Relaxed structures from a DFT study of the reaction SiH3N(CH3)2* → SiH2N(CH3)2* + H* on Si-terminated C54-TiSi2(111) precovered with 3.7 N(CH3)2 per nm²

They can include metastable forms and reference structures, such as a clean host or a free molecule. Learned potentials proposed many of the starting structures, and made any amorphous part.

A slab (C10H30N5Si48Ti24), relaxed in rev-vdW-DF2 with the first 30 atoms held:
117
Lattice="11.8869 0 0 -3.2621 11.4608 0 0 0 25" pbc="T T F"
Si 0.07 2.651 6
Si 6.014 2.651 6
Si 2.945 6.471 6
Si 8.889 6.471 6
Si -0.123 10.292 6
Si 5.82 10.292 6
Si 3.042 1.896 6.934
Si 8.986 1.896 6.934
Si -0.026 5.716 6.934
Si 5.917 5.716 6.934
Si 2.849 9.536 6.934
Si 8.792 9.536 6.934
Ti 5.072 0.384 7.256
Ti 11.016 0.384 7.256
Ti 2.004 4.204 7.256
Ti 7.947 4.204 7.256
Ti -1.065 8.024 7.256
Ti 4.879 8.024 7.256
Ti -0.968 3.448 8.19
Ti 4.975 3.448 8.19
Ti 1.907 7.269 8.19
Ti 7.85 7.269 8.19
Ti -1.162 11.089 8.19
Ti 4.782 11.089 8.19
Si 1.062 1.936 8.512
Si 7.005 1.936 8.512
Si 3.937 5.757 8.512
Si 9.88 5.757 8.512
Si 0.868 9.577 8.512
Si 6.812 9.577 8.512
Si 9.926 1.201 9.443
Si 0.917 5.024 9.445
Si 4.001 1.207 9.462
Si 6.868 5.011 9.45
Si -2.148 8.841 9.453
Si 3.8 8.85 9.455
Si 2.927 3.45 9.708
Si 8.871 3.454 9.714
Si -0.149 7.284 9.743
Si 5.809 7.265 9.723
Si 2.731 11.099 9.739
Si 8.68 11.094 9.72
Si -0.067 2.677 10.579
Si 5.892 2.683 10.575
Si 2.832 6.533 10.557
Si 8.779 6.545 10.578
Si 5.705 10.346 10.575
Si -0.226 10.377 10.582
Ti 1.991 1.206 11.134
Ti 7.937 1.179 11.11
Ti -1.063 4.992 11.128
Ti 4.875 5.019 11.149
Ti 1.806 8.832 11.129
Ti 7.751 8.842 11.135
Ti 10.892 0.387 11.882
Ti 1.864 4.177 11.86
Ti 7.84 4.21 11.898
Ti 4.79 8.046 11.889
Ti 4.983 0.409 11.985
Ti -1.152 8.014 12.022
Si 3.889 2.736 12.207
Si 9.862 2.69 12.213
Si 0.951 6.521 12.209
Si 6.813 6.569 12.239
Si -2.194 10.396 12.228
Si 3.796 10.354 12.209
Si 9.124 6.154 12.926
Si 0.149 10.007 12.93
Si 6.235 2.577 12.95
Si 3.224 6.187 13.046
Si 6.091 10.145 13.146
Si 0.176 2.696 13.174
N -1.923 7.23 14.118
N 0.929 11.149 14.108
H 2.515 0.985 14.247
H 8.366 8.619 14.299
H -0.408 5.774 14.483
H 2.492 9.764 14.512
H 5.289 4.995 14.573
N 3.546 6.159 14.781
C 3.326 0.599 14.877
N 0.128 2.781 14.932
C 9.148 8.16 14.915
N 6.198 9.942 14.882
H 2.111 3.486 15.026
C -0.968 6.554 15.017
H 4.728 8.45 14.965
C 1.935 10.564 15.018
H 9.995 2.222 15.134
H 7.74 11.357 15.082
H 3.922 1.45 15.249
H 1.92 7.399 15.235
H -2.093 8.959 15.321
H 2.653 11.343 15.329
C 4.633 5.394 15.362
H -0.254 7.296 15.413
C 5.365 9.039 15.642
H 2.881 0.072 15.744
C 10.812 2.651 15.731
C 1.249 3.308 15.688
C 7.079 10.739 15.71
C 2.679 6.794 15.751
H 8.669 7.629 15.761
H -1.502 6.093 15.869
H 1.447 10.146 15.92
H 4.248 4.537 15.952
H 5.245 6.019 16.039
H 10.475 3.638 16.11
H 0.986 4.269 16.174
H 5.981 8.329 16.232
H 2.16 6.051 16.387
H 3.252 7.46 16.425
H 4.715 9.586 16.356
H 7.712 10.096 16.353
H 6.505 11.41 16.378
H 1.555 2.608 16.491
H 10.986 2.002 16.61
